First-principles data

rev-vdW-DF2 with HSE06 band edges predicts that Arᵢ in tetragonal ordered AlSb₀.₅As₀.₅ (P4̄m2, #115) (an ordered alloy, with the pure elements as reservoirs) (remark: a lower state may be missing; not checked against measurements) has a formation energy with Fermi level in mid gap of 3.44 eV and a most stable charge with Fermi level in mid gap of 0.00 e.
RPBE on r²SCAN+rVV10 geometries gives one Cd atom on free-standing monolayer InSe with one Se vacancy in the upper face (remark: the same calculation in r2SCAN+rVV10 missed its lab check) an energy relative to the free atom (at the transition state for passing through) of 1.58 eV and an energy relative to an adatom on the pristine sheet (at the transition state for passing through) of 1.40 eV.
r²SCAN on r²SCAN+rVV10 geometries predicts that a Cl atom (bonded to Si, and to Si of the surface; Cl-Si 2.48 Å, Cl-surface Si 2.08 Å) of intact adsorbed Si2Cl6 on bare β-Si3N4(0001) (coverage 0.67 per nm²) (remark: the surface is metastable, as it has a lower form; partly dissociated, with a bond stretched by over 18%; at best metastable, as a reacted form is lower) has a Bader charge of Cl (ground state) of -0.72 e, a Bader charge of Cl (with the core hole, counting its charge) of -0.03 e and an adsorbate's gain of Bader electrons with the core hole (which overstates the charge transfer) of 0.23.
transition-state theory on r²SCAN+rVV10 with PBEsol's prefactor gives a single adatom of Ag at a step of type A (square microfacet) on Ti(0001) (remark: this method missed its lab check on barriers) a rate per path of descending the step by a hop (25 °C) of 60 s⁻¹, a rate per path of descending the step by a hop (100 °C) of 7100 s⁻¹, a rate per path of descending the step by a hop (250 °C) of 1.6e+06 s⁻¹ and a rate per path of descending the step by a hop (400 °C) of 3.3e+07 s⁻¹.
r²SCAN + T-matrix and Boltzmann transport predicts that C_Al in alpha-Al₂O₃ (charge -1, no free-carrier scattering, 1e20 defects/cm³, averaged over directions) (remark: this method missed its lab check on dopants that give free carriers; the defect's scattering is probably a little low) has a reduction of the lattice thermal conductivity at 300 K of 24 % and an added thermal resistivity at 300 K of 7.9 m K/kW.
ωB97M-V//ωB97X-D3(BJ) gives the gas-phase oxidative addition CuI + N2H4 → Cu(NH2)2I (remark: this method missed its lab check on activation energies; spin-contaminated; part of the path wasn't followed, so the barrier may be higher) a transition-state enthalpy at 298 K (relative to the separated reactants, singlet path) of 31.8 kJ/mol.
B3LYP-D4/C-PCM gives the first saddle point along the path for aqueous-phase Si–N cleavage by H₂PO₄⁻ in a Si(NH₂)(OH)₂–NH₂ cluster representing silicon nitride (3 further explicit waters, etchant at 1 mol/L, associative path; at this point: Si-O forms) a Si-N distance (bond to the leaving group) of 1.880 Å, a magnitude of the imaginary frequency of 47 cm-1, a Si-O distance (forming bond) of 2.427 Å and an angle between the forming bond and the bond to the leaving group of 178 degrees.
DD-r²SCAN + one-dimensional multiphonon theory with HSE06 coupling predicts that Cr_Ti in anatase TiO₂ (net spin 2 μB at charge 0 and 3 μB at charge -1) (remark: the carrier changes its orbital on the way; other routes probably dominate; such values missed their lab check badly, and real capture can be far faster) has a direct multiphonon capture cross-section at 300 K (electron capture at charge 0) of 5.3e-21 cm².
optB88-vdW//rev-vdW-DF2 gives the CHCCHCC* → CHCC* + CHC* step on a mixed Al/Co-terminated CoAl(110) slab carrying 6.6 co-adsorbed O per nm² (0.91 nm² cell) (remark: the same calculation in rev-vdW-DF2 missed its lab check on clean surfaces' barriers; the layer rearranges into a higher form than its reference, and a lower one may exist; the barrier may be far too high, as the top wasn't joined to the reactant; no saddle, as the path falls straight to the products) an energy of the proposed path's top above the adsorbed reactant of 1.33 eV and an energy of the proposed path's top above the separately adsorbed products of 1.70 eV.
HSE06 on r²SCAN geometries gives an In atom (bonded to 6 O; 3.92 Å from the defect) at interstitial H (charge -1; as H on metal; nearest metals Zn at 1.9 Å, Ga at 2.0 Å, In at 2.1 Å, In at 3.1 Å and In at 3.1 Å) in amorphous 10:1:1 indium-gallium-zinc oxide (remark: such values missed their lab check, which had only other elements; a learned potential made the glass; usually not the lowest form at this charge) a quadrupole coupling C_Q of ¹¹⁵In of -160 MHz.
r²SCAN+rVV10 gives one Se atom on free-standing graphene with a single C vacancy whose 3 rim atoms are replaced by N (remark: r2SCAN+rVV10 missed the one such barrier measured; bonds of the sheet break open; the atom probably desorbs more easily than it passes) a barrier to pass through the sheet from where it lands of 3.61 eV.
PBEsol on r²SCAN+rVV10 geometries gives an m-ZrO₂ (001) slab in vacuum (P21/c, 6 cation layers) (2×1 cell, bare, doped with 2 In for Zr and 1 O vacancy per 54 Å² cell, dopants in the second cation layer) (remark: the same calculation in r2SCAN+rVV10 missed its lab check; the doped film is only metastable with the dopants in the middle) a segregation energy from the film's middle (negative if favorable) of -0.238 eV per In.
PBEsol on rescaled r²SCAN geometries gives Pᵢ in cubic AlRh (Pm3̄m, #221) (most stable site, P next to 2 Al and 4 Rh, P taken from PH3 with release of H2) (remark: not checked against measurements; the small cell strains the interstitial, raising its energy) a solution energy (without zero-point energy) of 5.39 eV and a solution energy (with zero-point energy from r2SCAN) of 5.24 eV.
ωB97M-V//r²SCAN+rVV10 gives the reaction Zr(CH3CN)* + 4 F* → Zr vacancy + ZrF4(CH3CN)(g) at a top Zr atom (originally bonded to 6 F; already out on the surface, 6.4 Å from its lattice site) on fluorinated monoclinic ZrO2(-111), with 18.0 F per nm² (in a rebuilt form of the surface, 1.33 nm² cell) (remark: not checked against measurements; includes a rearrangement of the surface; the surface has many rebuilt forms, and lower ones may exist; the surface is metastable, as it has a lower form) a desorption energy of the etch product of 3.29 eV.
HSE06 gives an N-vacancy–2H complex near the interface of a SiO₂ overlayer on the polar GaN faces (1.3 Å into the GaN from interface 1, the Ga face, (0001), of GaN against SiO2) (remark: one site in one model; this method missed its lab check) an isotropic Ga-69 hyperfine coupling of the atom with the most spin (charge state 0) of 1440.5 MHz.
r²SCAN+rVV10 on rescaled r²SCAN geometries gives phosphorus trapped by the nickel vacancy in cubic AlNi₃ (Pm3̄m, #221) (remark: not checked against measurements; run without spin, though r2SCAN would give the crystal moments) a log10 of the vacancies per host atom needed to trap half of the P (100 °C) of -47.3, a log10 of the vacancies per host atom needed to trap half of the P (400 °C) of -26.9 and a log10 of the vacancies per host atom needed to trap half of the P (800 °C) of -17.4.